First-principles data

bare (110) face of tungsten, reaction Ta(NMe2)5 → Ta(NMe2)4* + NMe2* (Ta(NMe2)5 = pentakis(dimethylamido)tantalum) at a full inhibitor layer of bis(dimethylamino)dimethylsilane (bound by SiMe2(NMe2)2 → SiC4H12N* + C2H6N*; 1.3 per nm²), less one molecule per cell,, surface cell area 1.48 nm², p = 10 Pa / transition-state theory on rev-vdW-DF2//r²SCAN+rVV10 (remark: not checked against measurements; its electronic state is in doubt; with estimated vibrations) / log10 of the net rate per site in s⁻¹, ignoring competing reactions (150 °C): -6.4 / log10 of the net rate per site in s⁻¹, ignoring competing reactions (250 °C): -6.4 / log10 of the net rate per site in s⁻¹, ignoring competing reactions (350 °C): -6.4
bare (110) face of molybdenum, reaction MoCl5 → MoCl4* + Cl* at a full inhibitor layer of pyrrole (bound by pyrrole → C4H4N* + ½ H2; 4.6 per nm²), surface cell area 1.54 nm², p = 10 Pa / transition-state theory on rev-vdW-DF2//r²SCAN+rVV10 (remark: not checked against measurements; each molecule is taken to wait as the bound ion; from a constrained structure, not a true saddle; the adsorbed precursor is ionized, so this holds only at about one per cell; the inhibitors move aside, over an unknown barrier; the product can fall back, so it assumes a further step that takes 1 s; the top may be a constrained point on the way into the layer; with estimated vibrations) / log10 of the net rate per site in s⁻¹, ignoring competing reactions (250 °C): -2.2 / log10 of the net rate per site in s⁻¹, ignoring competing reactions (400 °C): -1.9 / log10 of the net rate per site in s⁻¹, ignoring competing reactions (550 °C): -3.9
amorphous TiO2 with 4.1 OH per nm², reaction O-H* + Ru(EtCp)2 → O-Ru(EtCp)* + EtCpH (Ru(EtCp)2 = bis(ethylcyclopentadienyl)ruthenium) at a full inhibitor layer of ethanol (bound by EtOH + OH* → C2H5O* + H2O; 4.1 per nm²), less one molecule per cell,, 1.46 nm² cell, gas at 10 Pa / transition-state theory on rev-vdW-DF2//r²SCAN+rVV10 (remark: not checked against measurements; an unconfirmed saddle; one patch of a glass that a learned potential made; the separated products may be too high; with estimated vibrations) / log10 of the net rate per site in s⁻¹, ignoring competing reactions (150 °C): -22.1 / log10 of the net rate per site in s⁻¹, ignoring competing reactions (250 °C): -17.4 / log10 of the net rate per site in s⁻¹, ignoring competing reactions (350 °C): -14.6
methylated amorphous SiO2 (a model of SiOCH), with 2.8 Si-CH3 and 1.4 OH per nm², carrying the product of O-H* + Ru(tmm)(CO)3 → O-Ru(CO)3(tmm·H)*, reaction Ru(CO)3(tmm·H)* + H2 → Ru(CO)2(tmm·H)(H2)* + CO, surface cell area 1.45 nm², p = 10 Pa / transition-state theory on rev-vdW-DF2//r²SCAN+rVV10 (remark: not checked against measurements; a lower path may exist; one patch of a glass that a learned potential made; the precursor's own reaction is doubtful; the slab may have a lower form; with estimated vibrations) / log10 of the net rate per site in s⁻¹, ignoring competing reactions (150 °C): -17.1 / log10 of the net rate per site in s⁻¹, ignoring competing reactions (250 °C): -13.3 / log10 of the net rate per site in s⁻¹, ignoring competing reactions (350 °C): -10.7 / log10 of the net rate per site in s⁻¹, ignoring competing reactions (450 °C): -8.8
amorphous MoO3 with 4.1 OH per nm² (a model of molybdenum's native oxide), reaction O-H* + MoO2Cl2 → O-MoO2Cl* + HCl at a full inhibitor layer of (dimethylamino)trimethylsilane (bound by SiMe3(NMe2) + H* → SiC3H9* + C2H7N; 2.7 per nm²), 1.46 nm² cell, gas at 10 Pa / transition-state theory on optB88-vdW//r²SCAN+rVV10 (remark: not checked against measurements; a surface atom is drawn up, over an unknown barrier; from a constrained structure, not a true saddle; one patch of a glass that a learned potential made; the products lie above the transition state; with estimated vibrations) / log10 of the net rate per site in s⁻¹, ignoring competing reactions (250 °C): 0.8 / log10 of the net rate per site in s⁻¹, ignoring competing reactions (400 °C): 0.4 / log10 of the net rate per site in s⁻¹, ignoring competing reactions (550 °C): 0.2
bare Ru(0001), reaction SiH2(NEt2)2 → SiH(NEt2)2* + H* (SiH2(NEt2)2 = bis(diethylamino)silane), 1.57 nm² cell, gas at 10 Pa / transition-state theory on rev-vdW-DF2//r²SCAN+rVV10 (remark: this method missed its lab check on sticking probabilities; an upper limit; no saddle was found) / log10 of the net rate per site in s⁻¹, ignoring competing reactions (150 °C): 4.3 / log10 of the net rate per site in s⁻¹, ignoring competing reactions (250 °C): 4.2 / log10 of the net rate per site in s⁻¹, ignoring competing reactions (350 °C): 4.2 / log10 of the net rate per site in s⁻¹, ignoring competing reactions (450 °C): 4.2
non-crystalline Si3N4 with 4.3 surface NH2 and 4.3 surface NH per square nanometer, reaction Mo(CO)6 → MoC6O6(NH2)* (in which the surface's Si-N bond parts, with what it took from the surface in brackets) at a full inhibitor layer of trichloro(propyl)silane (bound by Si(nPr)Cl3 + H* → SiC3H7Cl2* + HCl; 2.6 per nm²), surface cell area 1.16 nm², p = 10 Pa / transition-state theory on ωB97M-V//r²SCAN+rVV10 (remark: not checked against measurements; a higher saddle may lie on the way; an unconfirmed saddle; its edge-sharing tetrahedra may be unusually reactive; one patch of a glass that a learned potential made; the product can fall back, so it assumes a further step that takes 1 s; the slab has a lower form; with estimated vibrations) / log10 of the net rate per site in s⁻¹, ignoring competing reactions (150 °C): -33.8 / log10 of the net rate per site in s⁻¹, ignoring competing reactions (250 °C): -27.6 / log10 of the net rate per site in s⁻¹, ignoring competing reactions (350 °C): -24.9
a-Al2O3 slab with 7.2 surface OH per nm², reaction pyrrole → NC4H4* + H* (by N-H scission), surface cell area 1.11 nm², p = 10 Pa / transition-state theory on HSE06-D3(BJ)//r²SCAN+rVV10 (remark: r2SCAN+rVV10 missed its lab check on sticking probabilities; includes a surface proton's move; one patch of a glass that a learned potential made; the product can fall back, so it assumes a further step that takes 1 s; the slab has a lower form; with estimated vibrations) / log10 of the net rate per site in s⁻¹, ignoring competing reactions (150 °C): -17.0 / log10 of the net rate per site in s⁻¹, ignoring competing reactions (250 °C): -16.4 / log10 of the net rate per site in s⁻¹, ignoring competing reactions (350 °C): -16.0 / log10 of the net rate per site in s⁻¹, ignoring competing reactions (450 °C): -15.7
bare (111) face of copper, reaction Hf(OtBu)4 → Hf(OtBu)3* + OtBu* (Hf(OtBu)4 = tetrakis(tert-butoxo)hafnium) at a full inhibitor layer of aniline (bound by aniline → C6H6N* + ½ H2; 5.4 per nm²), less one molecule per cell,, surface cell area 1.48 nm², p = 10 Pa / transition-state theory on r²SCAN+rVV10 (remark: not checked against measurements; a surface atom is drawn up, over an unknown barrier; from a constrained structure, not a true saddle; the final products' energy is unknown; the inhibitors move aside, over an unknown barrier; with estimated vibrations) / log10 of the net rate per site in s⁻¹, ignoring competing reactions (150 °C): -45.8 / log10 of the net rate per site in s⁻¹, ignoring competing reactions (250 °C): -37.9 / log10 of the net rate per site in s⁻¹, ignoring competing reactions (350 °C): -32.5
amorphous Si2N2O surface terminated with 1.7 NH2, 3.4 OH and 3.4 NH groups per nm², reaction O-H* + SiMe3(NMe2) → O-SiMe3* + HNMe2 (SiMe3(NMe2) = (dimethylamino)trimethylsilane), surface cell area 1.18 nm², p = 10 Pa / transition-state theory on rev-vdW-DF2//r²SCAN+rVV10 (remark: this method missed its lab check on sticking probabilities; its edge-sharing tetrahedra may be unusually reactive; one patch of a glass that a learned potential made; the slab has a lower form) / log10 of the net rate per site in s⁻¹, ignoring competing reactions (150 °C): -1.0 / log10 of the net rate per site in s⁻¹, ignoring competing reactions (250 °C): -1.3 / log10 of the net rate per site in s⁻¹, ignoring competing reactions (350 °C): -1.5 / log10 of the net rate per site in s⁻¹, ignoring competing reactions (450 °C): -1.6
bare (0001) face of cobalt, reaction [C4H9S]* + Ru(EtCp)2 → EtCp* + [C4H9S]Ru(EtCp) (Ru(EtCp)2 = bis(ethylcyclopentadienyl)ruthenium) at a full inhibitor layer of butanethiol (bound by BuSH → C4H9S* + ½ H2; 6.1 per nm²), less one molecule per cell,, surface cell area 1.47 nm², p = 10 Pa / transition-state theory on rev-vdW-DF2//r²SCAN+rVV10 (remark: not checked against measurements; a structure isn't fully relaxed; an inhibitor lifts off the surface, over an unknown barrier; from a constrained structure, not a true saddle; the final products' energy is unknown; with estimated vibrations) / log10 of the net rate per site in s⁻¹, ignoring competing reactions (150 °C): -41.6 / log10 of the net rate per site in s⁻¹, ignoring competing reactions (250 °C): -33.9 / log10 of the net rate per site in s⁻¹, ignoring competing reactions (350 °C): -28.6
amorphous WO3 with 4.1 OH per nm² (a model of tungsten's native oxide), reaction O-H* + Hf(NMe2)4 → O-Hf(NMe2)3* + HNMe2 (Hf(NMe2)4 = tetrakis(dimethylamido)hafnium) at a full inhibitor layer of bis(dimethylamino)dimethylsilane (bound by SiMe2(NMe2)2 + 2 H* → SiC4H13N* + C2H7N; 2.0 per nm²), less one molecule per cell,, 1.46 nm² cell, gas at 10 Pa / transition-state theory on rev-vdW-DF2//r²SCAN+rVV10 (remark: not checked against measurements; from a constrained structure, not a true saddle; one patch of a glass that a learned potential made; the true top may be higher; with estimated vibrations) / log10 of the net rate per site in s⁻¹, ignoring competing reactions (150 °C): -9.9 / log10 of the net rate per site in s⁻¹, ignoring competing reactions (250 °C): -9.1 / log10 of the net rate per site in s⁻¹, ignoring competing reactions (350 °C): -8.5
a-HfO2 slab with 6.7 surface OH per nm², reaction O-H* + Mo(C6H6)2 → O-Mo(C6H6)(C6H6·H)*, surface cell area 1.19 nm², p = 10 Pa / transition-state theory on HSE06-D3(BJ)//r²SCAN+rVV10 (remark: r2SCAN+rVV10 missed its lab check on sticking probabilities; a lower path may exist; a structure isn't fully relaxed; one patch of a glass that a learned potential made; the product can fall back, so it assumes a further step that takes 1 s; with estimated vibrations) / log10 of the net rate per site in s⁻¹, ignoring competing reactions (150 °C): -16.0 / log10 of the net rate per site in s⁻¹, ignoring competing reactions (250 °C): -13.4 / log10 of the net rate per site in s⁻¹, ignoring competing reactions (350 °C): -13.1 / log10 of the net rate per site in s⁻¹, ignoring competing reactions (450 °C): -13.1
OH-terminated disordered RuO2 layer on Ru(0001) at 3.8 OH/nm², modelling native ruthenium oxide, reaction [C2H3O2]* + Hf(NMe2)4 → NMe2* + [C2H3O2]Hf(NMe2)3* (Hf(NMe2)4 = tetrakis(dimethylamido)hafnium) at a full inhibitor layer of acetic acid (bound by AcOH + OH* → C2H3O2* + H2O; 3.8 per nm²), surface cell area 1.57 nm², p = 10 Pa / transition-state theory on r²SCAN+rVV10 (remark: not checked against measurements; from a constrained structure, not a true saddle; one patch of a glass that a learned potential made; other bonds change too; the product can fall back, so it assumes a further step that takes 1 s; with estimated vibrations) / log10 of the net rate per site in s⁻¹, ignoring competing reactions (150 °C): 0.4 / log10 of the net rate per site in s⁻¹, ignoring competing reactions (250 °C): -3.1 / log10 of the net rate per site in s⁻¹, ignoring competing reactions (350 °C): -5.6